Simulation summary

a shorted capacitor of wurtzite Al0.67Sc0.33N (0001) between Mo(110) electrodes, 8 cation planes thick, ordered alloy with zigzag chains of the rarer cation, bcc Mo strained to fit the film, abrupt single-domain model, with Nb in place of the metal of the electrode's first plane at its top interface, polarized toward the top interface, at the interface that the polarization points toward | r²SCAN+rVV10 (remark: not checked against measurements) | areal density of contacts from the film's Al to the electrode's Nb: 14.5 per nm² | shortest length of contacts from the film's Al to the electrode's Nb: 2.91 Å | mean length of contacts from the film's Al to the electrode's Nb: 3.06 Å | areal density of contacts from the film's Sc to the electrode's Nb: 16.9 per nm² | shortest length of contacts from the film's Sc to the electrode's Nb: 2.98 Å | mean length of contacts from the film's Sc to the electrode's Nb: 3.61 Å